Crystal  Case  Theory  Remark  Result
reaction Si(CH3)3(N(C(CH3)(NCH3))(CH3))* → Si(CH3)2(N(C(CH3)(NCH3))(CH3))* + CH3* on Ru(0001)  -  harmonic transition-state theory on rev-vdW-DF2  this method missed its lab check on barriers  decadic logarithm of the forward rate coefficient in s⁻¹ at 200 °C 6.6; decadic logarithm of the forward rate coefficient in s⁻¹ at 300 °C 7.6; decadic logarithm of the forward rate coefficient in s⁻¹ at 400 °C 8.2; log10 of the reverse rate constant in s⁻¹ at 300 °C, per site at unit coverages -3.4; log10 of the reaction probability per incident gas molecule at 300 °C 0.0
NH2- and NH-terminated a-Si3N4 (rearranged structure)  one impact of a neutral 25 eV Ar atom, normally incident, aimed 1.12 Å from N at depth 4.2 Å and 0.41 Å from Si at depth 5.2 Å, substrate temperature 0 K, depths relative to the highest substrate atom, negative above it  r2SCAN molecular dynamics  the total energy wasn't well conserved; one trajectory, not a mean; a learned potential made the glass  rise in potential energy 1.2 fs into the simulation -0.01 eV; rise in potential energy 7.1 fs into the simulation 0.06 eV; rise in potential energy 13 fs into the simulation 0.27 eV; rise in potential energy 19 fs into the simulation 0.57 eV; rise in potential energy 25 fs into the simulation 0.91 eV; rise in potential energy 31.1 fs into the simulation 2.16 eV
reaction 3 Rh(Me-amd)(CO)2(g) + 4 SiH4(g) → Rh3Si4(s) + 3 CH3NCCH2(g) + 3 HCN(g) + 6 CO(g) + 25/2 H2(g)  Me-amd: N,N'-dimethylacetamidinate  ωB97M-V with measured sublimation enthalpies and rev-vdW-DF2's formation energy of the solid  this method missed its lab check  ΔH(298 K) of reaction 3.53 eV
the gas-phase dissociative electron attachment e⁻ + AuCl(CO) → Au(CO) + Cl⁻  -  PBE0-D3(BJ)//ωB97X-D3(BJ)  not checked against measurements  thermodynamic energy threshold E_thr at 0 K 1.09 eV